First-principles data

compound	case	functional	remark	result
pristine (110) facet of Mo	ordered monolayer of the phosphonic acid C11H26NO3P (R-PO(OH)2 → RPO3H* + ½ H2, R = 11-aminoundecyl), packing density 3.58 molecules/nm², 1 per supercell	rev-vdW-DF2	this kind of calculation missed its lab check; such changes were mostly too negative	change in work function on coating -1.89 eV
pristine (111) facet of Pt	ordered monolayer of the carboxylic acid C12H24O2 (R-COOH → RCOO* + ½ H2, R = undecyl), packing density 4.28 molecules/nm², 2 per supercell	BEEF-vdW on rev-vdW-DF2 geometries	this kind of calculation missed its lab check; such changes were mostly too negative	change in work function on coating -1.82 eV
uncovered (110) surface of TiO₂ with the rutile structure	ordered monolayer of the sulfonic acid C18H38O3S (R-SO3H → RSO3* + H*, R = octadecyl, H* on a surface anion), packing density 3.49 molecules/nm², 2 per supercell	optB88-vdW on rev-vdW-DF2 geometries	this kind of calculation missed its lab check; sensitive to the slab's thickness; such changes were mostly too negative	change in work function on coating (the step in the vacuum level, with no band bending) -0.69 eV
bare tetragonal SrTiO3(001), TiO2-ended	ordered monolayer of the thiol C6H6S (R-SH → RS* + H*, R = phenyl, H* on a surface anion), packing density 2.2 molecules/nm², 2 per supercell	rev-vdW-DF2	this kind of calculation missed its lab check; such changes were mostly too negative	change in work function on coating (the step in the vacuum level, with no band bending) 0.39 eV
bare Cu(100)	ordered monolayer of the amine C10H6F17N (R-NH2 → RNH2*, R = 1H,1H,2H,2H-perfluorodecyl), 2.63 molecules per nm², 1 per cell	BEEF-vdW on rev-vdW-DF2 geometries	this kind of calculation missed its lab check; such changes were mostly too negative	change in work function on coating -0.89 eV
pristine (111) facet of Rh	ordered monolayer of the amine C6H7N (R-NH2 → RNH2*, R = phenyl), packing density 3.22 molecules/nm², 1 per supercell	rev-vdW-DF2	this kind of calculation missed its lab check; such changes were mostly too negative	change in work function on coating -2.15 eV
bare wurtzite ZnO(101̄0)	ordered monolayer of the thiol C11H22S (R-SH → RS* + H*, R = undec-10-enyl, H* on a surface anion), packing density 3.98 molecules/nm², 2 per supercell	rev-vdW-DF2	this kind of calculation missed its lab check; such changes were mostly too negative	change in work function on coating (the step in the vacuum level, with no band bending) -0.56 eV
pristine (111) facet of Au	ordered monolayer of the thiol C6H5F9S (R-SH → RS* + ½ H2, R = 1H,1H,2H,2H-perfluorohexyl), packing density 3.43 molecules/nm², 1 per supercell	r²SCAN+rVV10 on rev-vdW-DF2 geometries	this kind of calculation missed its lab check; without the metal adatoms that real thiolates bind; such changes were mostly too negative; without the herringbone reconstruction	change in work function on coating 0.30 eV
bare WC(0001), ending in W	ordered monolayer of the thiol C12H26S (R-SH → RS* + ½ H2, R = dodecyl), packing density 4.55 molecules/nm², 1 per supercell	r²SCAN+rVV10 on rev-vdW-DF2 geometries	this kind of calculation missed its lab check; such changes were mostly too negative	change in work function on coating -2.55 eV
bare α-Al2O3(1-102)	ordered monolayer of the amine C10H6F17N (R-NH2 → RNH2*, R = 1H,1H,2H,2H-perfluorodecyl), 2.05 molecules per nm², 1 per cell	BEEF-vdW on rev-vdW-DF2 geometries	this kind of calculation missed its lab check; such changes were mostly too negative	change in work function on coating (the step in the vacuum level, with no band bending) -0.71 eV
clean AlN(101̄0)	ordered monolayer of the phosphonic acid C11H25O4P (R-PO(OH)2 → RPO3H* + H*, R = 11-hydroxyundecyl, H* on a surface anion), packing density 4.32 molecules/nm², 2 per supercell	r²SCAN+rVV10 on rev-vdW-DF2 geometries	this kind of calculation missed its lab check; such changes were mostly too negative; protons moved, so the layer isn't quite the equation's product; the molecules pull a cation off the surface, and may etch it	change in work function on coating (the step in the vacuum level, with no band bending) 0.06 eV
bare RuAl(110)	ordered monolayer of the amine C18H39N (R-NH2 → RNH2*, R = octadecyl), 3.99 molecules per nm², 1 per cell	BEEF-vdW on rev-vdW-DF2 geometries	this kind of calculation missed its lab check; r2SCAN+rVV10's magnetism here may be an artefact; such changes were mostly too negative	change in work function on coating -2.57 eV
pristine (0001) facet of Re	ordered monolayer of the amine C6H7N (R-NH2 → RNH2*, R = phenyl), packing density 3.81 molecules/nm², 2 per supercell	BEEF-vdW on rev-vdW-DF2 geometries	this kind of calculation missed its lab check; such changes were mostly too negative; not every molecule is bonded to the surface; a ring has leant over, and binds through its carbons	change in work function on coating -1.95 eV
bare Ru(0001)	ordered monolayer of the amine C10H6F17N (R-NH2 → RNH2*, R = 1H,1H,2H,2H-perfluorodecyl), 3.17 molecules per nm², 2 per cell	r²SCAN+rVV10 on rev-vdW-DF2 geometries	this kind of calculation missed its lab check; such changes were mostly too negative	change in work function on coating -1.46 eV
pristine (111) facet of Ir	ordered monolayer of the phosphonic acid C11H25O4P (R-PO(OH)2 → RPO3H* + ½ H2, R = 11-hydroxyundecyl), packing density 5.24 molecules/nm², 1 per supercell	r²SCAN+rVV10 on rev-vdW-DF2 geometries	this kind of calculation missed its lab check; such changes were mostly too negative	change in work function on coating -2.36 eV
clean MgO(100)	ordered monolayer of the phosphonic acid C12H27O3P (R-PO(OH)2 → RPO3H* + H*, R = dodecyl, H* on a surface anion), packing density 3.25 molecules/nm², 2 per supercell	r²SCAN+rVV10 on rev-vdW-DF2 geometries	this kind of calculation missed its lab check; such changes were mostly too negative	change in work function on coating (the step in the vacuum level, with no band bending) 1.14 eV
bare Ti(0001)	ordered monolayer of the amine C4H11N (R-NH2 → RNH2*, R = butyl), 4.49 molecules per nm², 1 per cell	r²SCAN+rVV10 on rev-vdW-DF2 geometries	this kind of calculation missed its lab check; r2SCAN+rVV10's magnetism here may be an artefact; such changes were mostly too negative; without spin, though the layer may be magnetic	change in work function on coating -2.91 eV
clean GaN(101̄0)	ordered monolayer of the thiol C6HF5S (R-SH → RS* + H*, R = pentafluorophenyl, H* on a surface anion), packing density 2.43 molecules/nm², 2 per supercell	BEEF-vdW on rev-vdW-DF2 geometries	this kind of calculation missed its lab check; such changes were mostly too negative	change in work function on coating (the step in the vacuum level, with no band bending) 0.50 eV
bare CoSi2(111), ending in a Si-Co-Si trilayer	ordered monolayer of the thiol C10H5F17S (R-SH → RS* + ½ H2, R = 1H,1H,2H,2H-perfluorodecyl), 3.28 molecules per nm², 2 per cell	rev-vdW-DF2	this kind of calculation missed its lab check; such changes were mostly too negative	change in work function on coating -0.08 eV
clean TiC(100)	ordered monolayer of the thiol C4H10S (R-SH → RS* + ½ H2, R = butyl), packing density 5.36 molecules/nm², 1 per supercell	BEEF-vdW on rev-vdW-DF2 geometries	this kind of calculation missed its lab check; such changes were mostly too negative	change in work function on coating -2.00 eV
pristine (111) facet of Ag	ordered monolayer of the phosphonic acid C11H25O4P (R-PO(OH)2 → RPO3H* + ½ H2, R = 11-hydroxyundecyl), packing density 3.97 molecules/nm², 2 per supercell	BEEF-vdW on rev-vdW-DF2 geometries	this kind of calculation missed its lab check; such changes were mostly too negative	change in work function on coating 0.33 eV
uncovered (110) surface of SnO₂ with the rutile structure	ordered monolayer of the carboxylic acid C8H8O2 (R-COOH → RCOO* + H*, R = benzyl, H* on a surface anion), packing density 4.66 molecules/nm², 2 per supercell	BEEF-vdW on rev-vdW-DF2 geometries	this kind of calculation missed its lab check; sensitive to the slab's thickness; such changes were mostly too negative; not every molecule is bonded to the surface; protons moved, so the layer isn't quite the equation's product	change in work function on coating (the step in the vacuum level, with no band bending) -1.84 eV
pristine (111) facet of Pd	ordered monolayer of the carboxylic acid C5H10O2 (R-COOH → RCOO* + ½ H2, R = butyl), packing density 5.09 molecules/nm², 1 per supercell	rev-vdW-DF2	this kind of calculation missed its lab check; r2SCAN+rVV10's magnetism here may be an artefact; such changes were mostly too negative	change in work function on coating -1.42 eV
unpassivated tetragonal W₂N(001) slab with the β-Mo₂N structure	ordered monolayer of the thiol C10H5F17S (R-SH → RS* + ½ H2, R = 1H,1H,2H,2H-perfluorodecyl), packing density 2.18 molecules/nm², 2 per supercell	rev-vdW-DF2	this kind of calculation missed its lab check; such changes were mostly too negative	change in work function on coating -0.48 eV
Si(110), with one H on each top Si atom	ordered monolayer of the alkyne C6H10 (Si-H* + R-C≡CH → Si-CH=CHR*, R = butyl), 3.19 molecules per nm², 2 per cell	BEEF-vdW on rev-vdW-DF2 geometries	this kind of calculation missed its lab check; such changes were mostly too negative	change in work function on coating (the step in the vacuum level, with no band bending) -0.74 eV
pristine (111) facet of Ni	ordered monolayer of the thiol C11H22S (R-SH → RS* + ½ H2, R = undec-10-enyl), packing density 3.85 molecules/nm², 1 per supercell	rev-vdW-DF2	this kind of calculation missed its lab check; such changes were mostly too negative	change in work function on coating -1.11 eV
hydroxylated monoclinic ZrO2(-111), with 4.5 bridging OH per nm²	ordered monolayer of the silanetriol C8H20O3Si (O-H* + R-Si(OH)3 → O-Si(OH)2R* + H2O, R = octyl), 2.25 molecules per nm², 1 per cell	optB88-vdW on rev-vdW-DF2 geometries	this kind of calculation missed its lab check; such changes were mostly too negative; the silanes aren't cross-linked; protons moved, so the layer isn't quite the equation's product; includes a rearrangement of the surface	change in work function on coating (the step in the vacuum level, with no band bending) -0.62 eV
clean TiN(100)	ordered monolayer of the carboxylic acid C13H23F3O2 (R-COOH → RCOO* + ½ H2, R = 12,12,12-trifluorododecyl), packing density 3.74 molecules/nm², 1 per supercell	optB88-vdW on rev-vdW-DF2 geometries	this kind of calculation missed its lab check; such changes were mostly too negative; noisy by about 0.05 eV	change in work function on coating 1.02 eV
pristine (0001) facet of Co	ordered monolayer of the carboxylic acid C12H25NO2 (R-COOH → RCOO* + ½ H2, R = 11-aminoundecyl), packing density 5.44 molecules/nm², 2 per supercell	optB88-vdW on rev-vdW-DF2 geometries	this kind of calculation missed its lab check; such changes were mostly too negative; noisy by about 0.05 eV	change in work function on coating -2.30 eV
uncovered (110) surface of GeO₂ with the rutile structure	ordered monolayer of the thiol C18H38S (R-SH → RS* + H*, R = octadecyl, H* on a surface anion), packing density 2.8 molecules/nm², 1 per supercell	BEEF-vdW on rev-vdW-DF2 geometries	this kind of calculation missed its lab check; sensitive to the slab's thickness; such changes were mostly too negative	change in work function on coating (the step in the vacuum level, with no band bending) -1.71 eV
pristine (111) facet of Al	ordered monolayer of the phosphonic acid C4H11O3P (R-PO(OH)2 → RPO3H* + ½ H2, R = butyl), packing density 4.84 molecules/nm², 1 per supercell	BEEF-vdW on rev-vdW-DF2 geometries	this kind of calculation missed its lab check; such changes were mostly too negative; a thicker slab binds a little more weakly	change in work function on coating -2.07 eV
bare ZrN(100)	ordered monolayer of the carboxylic acid C9H18O2 (R-COOH → RCOO* + ½ H2, R = octyl), 3.18 molecules per nm², 1 per cell	optB88-vdW on rev-vdW-DF2 geometries	this kind of calculation missed its lab check; such changes were mostly too negative; noisy by about 0.05 eV	change in work function on coating 0.13 eV